DFT results

O6RhRuSr2 (R-3, No. 148), Na dopant on a Sr site (Na_Sr), 1 in 6 by PBEsol => lattice constant a 5.550 Å, lattice constant c 13.20 Å, mean distance from the doped site to its 9 nearest neighbours 2.643 Å, change in volume per atom -1.568 %
PdScY (P31m, No. 157), Ta dopant on a Sc site (Ta_Sc), 1 in 9 by HSE06 => density of states within about 0.4 eV of the Fermi level 0.747 states/eV per atom
Ba3ScSn2O9 (P-3m1) by r2SCAN => lattice constant a 5.869 Å, lattice constant c 7.192 Å
Ag4AlCu3 (P3m1, No. 156), Zn dopant on an Al site (Zn_Al), 1 in 4 by PBEsol => density of states within about 0.4 eV of the Fermi level 0.281 states/eV per atom
In3Pd2Sc3(10-10) surface (P-62m, No. 189), 6.4 Å film by r2SCAN => surface energy 1.52 J/m2
BaCuIO6 (P312, No. 149), neutral Cu vacancy defect (Vac_Cu), 54-atom cell by r²SCAN+rVV10 => net spin moment of the cell 7 μB, largest spin moment on one atom 1.011 μB
BaGe4Rh6 (P-6m2, No. 187) by PBEsol => density of states within about 0.4 eV of the Fermi level 0.428 states/eV per atom
Ag4Cu(100) surface (P4/nmm, No. 129), 4.3 Å film by r2SCAN (remark: doubtful: the cell's symmetry or starting geometry may have kept it from a lower structure) => work function 4.21 eV
Al4Ni5Sc(110) surface (P4/mmm, No. 123), 4.1 Å film by LDA (VWN) (remark: doubtful: it includes the strain energy of another functional's geometry) => surface energy 1.80 J/m2
titanium aluminide (TiAl) (Pmma, No. 51), (010) slab, 17.4 Å film by r2SCAN => mean distance to the nearest neighbour 2.777 Å, distance between the film's outermost nuclei 15.50 Å, shortest distance between two atoms 2.732 Å
Nb5Ta4(100) surface (I4/mmm, No. 139), 4.9 Å film by r2SCAN => work function 3.67 eV
Sr2Pt2Sn (C2/c), (100) surface, 9.8 Å film by vdW-DF-cx => calculated band gap 0.00 eV
CaIn4MgNi2 (Amm2, No. 38), Cd dopant on a Ca site (Cd_Ca), 1 in 4 by r2SCAN => lattice constant a 7.656 Å, lattice constant b 4.180 Å, lattice constant c 9.981 Å, mean distance from the doped site to its 13 nearest neighbours 3.177 Å, change in volume per atom -1.016 %
AuCoSn4, (10-10)-oriented film, about 8 Å thick ({211} on the underlying cubic axes), with Bi for the outermost Sn by LDA (remark: doubtful: a label or description may not fit the structure that was computed) => work function 4.33 eV
Nb2CN (Cmc21) by PBEsol => density of states within about 0.4 eV of the Fermi level 0.516 states/eV per atom
NiRuSn2Ta2(110) surface (I-42d, No. 122), 8.6 Å film by TASK => ionization potential 4.02 eV
AgPd5 (C2/m, No. 12) by HISS => calculated band gap 0.00 eV
GaO5SrW (C2/c, No. 15) by PBEsol => volume 13.3 Å³/atom
CoPtNiAl (R3m), (11-20) surface, 4.0 Å film by PBEsol => magnetic moment 0.54 μB/atom
Mo3W4(001) surface (C2/m, No. 12), 15.6 Å film by r²SCAN+SOC => work function 4.06 eV
kesterite-type Cu2GeTe4Zn, S dopant on a Te site (S_Te), 1 in 16 by HSE06 (remark: doubtful: it includes the strain energy of another functional's geometry) => substitution energy -0.22 eV
Al2InSb3 (Pm, No. 6), neutral In on the Al site (In_Al) (site 1 of 4), 48-atom cell by HSE06 => calculated widest gap near the Fermi level 1.474 eV, calculated gap between filled and empty levels 1.474 eV
CNb2S MAX phase, neutral He in an interstitial position (He_i), 32-atom cell by PBEsol => density of states within about 0.4 eV of the Fermi level 0.437 states/eV per atom
Ca2MgO3 (Immm) by SevenNet-l3i5+D3(BJ) (machine-learned potential) => volume 12.3 Å³/atom